Calculated properties

Compound, System, Method, Remark, Result
"calcium- and hafnium-codoped wurtzite Al0.75Sc0.25N, with 8.33% and 8.33% of cation sites occupied, respectively", "σ = 0, Al28Sc12Hf4Ca4N48 SQS (one configuration), lowest path found for P reversal of 48 f.u., no constraint on the path", HSE06 on r2SCAN+rVV10 geometries, not checked against measurements, polarization switching barrier 49.7 meV per formula unit
"lithium- and silicon-codoped wurtzite AlN, with 2.08% and 4.17% of cation sites occupied, respectively", "cell relaxed to zero stress, single Al45Si2LiN48 SQS, all units switched together via the layered hexagonal phase", PBEsol, not checked against measurements, "polarization switching barrier 190.0 meV per formula unit; total energy change on polarization reversal with the dopant configuration frozen -0.4 meV per formula unit; ferroelectric polarization Ps along c, half of the total reversal 2P_s 134.1 μC/cm²"
"Pca2₁ HfO2 with 12.5% Al on cation sites, compensated by vacancies on 3.12% of O sites", "(111) epitaxial film, biaxial strain of -2%, alloy modelled by one Hf28Al4O62 SQS, spatially uniform switching by oxygen transit through the metal planes, via Pbcm", r2SCAN+rVV10, not checked against measurements; a more distorted form of the stress-free polar phase is lower, "polarization switching barrier 146.8 meV per formula unit; total energy change on polarization reversal with the dopant configuration frozen -2.9 meV per formula unit; ferroelectric polarization Ps along c, half of the total reversal 2P_s 81.8 μC/cm²; OOP spontaneous polarization 48.8 μC/cm²"
w-GaN:In with In at 16.7% of cation sites, "(0001) layer, -2% biaxial strain, one quasi-random Ga40In8N48 structure, lowest polarization-inversion path found with no constraint on the path, 48 formula units", PBEsol, not checked against measurements, polarization switching barrier 120.1 meV per formula unit
"polar orthorhombic (Pca2_1) ZrO2, Mg on 3.12% of cation sites, compensating O vacancies on 1.56% of O sites, uncompensated O vacancies on 3.12% of O sites", "σ = 0, one Zr31MgO61 SQS supercell, coherent polarization reversal with polar/spacer layer exchange", HSE06 on r2SCAN+rVV10 geometries, not checked against measurements, polarization switching barrier 36.3 meV per formula unit
polar Pca2₁ phase of Hf0.5Zr0.5O2 doped with C on 1.56% of anion sites and compensated by vacancies on 1.56% of O sites, "σ = 0, Hf16Zr16CO62 SQS (one configuration), lowest path found for P reversal of 32 f.u., no constraint on the path", r2SCAN, not checked against measurements, polarization switching barrier 30.9 meV per formula unit
polar Pca2₁ ZrO2 with cation-site fractions of 3.12% Si and 3.12% Sn, "σ = 0, Zr30SiSnO64 SQS (one configuration), lowest path found for P reversal of 32 f.u., no constraint on the path", LDA, not checked against measurements; the path passes a structure below both polar states, polarization switching barrier 6.9 meV per formula unit
wurtzite ZnO with Li on 25% of the cation sites and In on 25% of the cation sites, "stress-free, one quasi-random Zn24Li12In12O48 cell, lowest unconstrained path found for polarization reversal in 48 formula units", r2SCAN+rVV10, not checked against measurements, polarization switching barrier 22.3 meV per formula unit
"Pca2₁ ZrO2 with 6.25% Ga on cation sites, compensated by vacancies on 1.56% of O sites", "(001) epitaxial film, biaxial strain of +3%, alloy modelled by one Zr30Ga2O63 SQS, spatially uniform switching by oxygen transit through the metal planes, via Pbcm", HSE06 on r2SCAN+rVV10 geometries, not checked against measurements; the polar phase is strongly distorted, polarization switching barrier 211.7 meV per formula unit
"zinc- and zirconium-codoped wurtzite AlN, with 16.7% and 16.7% of cation sites occupied, respectively", "(0001) film with εxx = εyy = 0% in the film plane, one Al32Zn8Zr8N48 SQS supercell, all dipoles reversed together via the layered hexagonal structure", PBEsol, not checked against measurements, "polarization switching barrier 277.3 meV per formula unit; total energy change on polarization reversal with the dopant configuration frozen -7.9 meV per formula unit; ferroelectric polarization Ps along c, half of the total reversal 2P_s 117.8 μC/cm²"
wurtzite ZnS with Mg on 4.17% of the cation sites, "stress-free, one quasi-random Zn46Mg2S48 cell, lowest unconstrained path found for polarization reversal in 48 formula units", r2SCAN+rVV10, not checked against measurements, polarization switching barrier 84.1 meV per formula unit
polar orthorhombic (Pca21) Hf0.5Zr0.5O2 with Sr on 3.12% of the cation sites and compensating vacancies on 1.56% of the O sites, "(001) film at -1% biaxial strain, one quasi-random Zr16Hf15SrO63 cell, uniform polarization reversal through the tetragonal structure", r2SCAN+rVV10, not checked against measurements, "polarization switching barrier 57.4 meV per formula unit; total energy change on polarization reversal with the dopant configuration frozen 33.0 meV per formula unit; ferroelectric polarization Ps along c, half of the total reversal 2P_s 51.4 μC/cm²"
"calcium- and tin-codoped wurtzite GaN, with 4.17% and 4.17% of cation sites occupied, respectively", "cell relaxed to zero stress, single Ga44Ca2Sn2N48 SQS, all units switched together via the layered hexagonal phase", r2SCAN+rVV10, not checked against measurements, "polarization switching barrier 441.1 meV per formula unit; total energy change on polarization reversal with the dopant configuration frozen 2.0 meV per formula unit; ferroelectric polarization Ps along c, half of the total reversal 2P_s 130.4 μC/cm²"
polar orthorhombic (Pca21) ZrO2 with Ta on 6.25% of the cation sites and N on 3.12% of the anion sites, "fully relaxed, one Zr30Ta2O62N2 SQS, uniform shift-across (SA) switching path through Pbcm, O passing through the cation planes", HSE06 on r2SCAN+rVV10 geometries, not checked against measurements, polarization switching barrier 160.9 meV per formula unit
polar orthorhombic (Pca21) ZrO2 with Sc on 6.25% of the cation sites and Cl on 3.12% of the anion sites, "σ = 0, Zr30Sc2O62Cl2 SQS (one configuration), lowest path found for P reversal of 32 f.u., no constraint on the path", r2SCAN, not checked against measurements, polarization switching barrier 43.2 meV per formula unit
polar orthorhombic Hf0.5Zr0.5O2 (space group Pca2₁), "uniform switching through the tetragonal structure, (101) film, ε_biax = 0%, one quasirandom Hf16Zr16O64 cell", r2SCAN+rVV10, not checked against measurements, "polarization switching barrier 63.6 meV per formula unit; ferroelectric polarization Ps along c, half of the total reversal 2P_s 53.9 μC/cm²; OOP spontaneous polarization 38.8 μC/cm²"